1. AgAu2F8 in P-1: r²SCAN+rVV10 theoretical band gap 0.72 eV
2. Na2FeReO6 in R-3: r²SCAN+U theoretical band gap 1.81 eV
3. antifluorite lithium selenide in Fm-3m: HSE theoretical band gap 3.82 eV
4. NiPd5 in R32: HSE theoretical band gap 0.00 eV
5. SrZnFe(PO4)2 in P-1: HSE theoretical band gap 3.82 eV
6. Na2As2Se5 in C2/m: HSE theoretical band gap 0.61 eV
7. C10H12N2O2S in P-1: HSE theoretical band gap 4.36 eV
8. NpRu2 in Fd-3m: r²SCAN theoretical band gap 0.00 eV
9. Na6ZnBr6Cl2 in Fm-3m: HSE theoretical band gap 4.75 eV
10. EuAuP in P6_3/mmc: HSE theoretical band gap 0.00 eV
11. Ba4SbTe2 in I4_1/amd: HSE theoretical band gap 0.00 eV
12. EuCrGeO5 in Pbam: HSE theoretical band gap 1.81 eV